DFT results

DFT-LDA predicts that MgZnSe2 in P-4m2 has a formation energy referenced to the F-43m phases of ZnSe and MgSe of 18.07 meV atom⁻¹.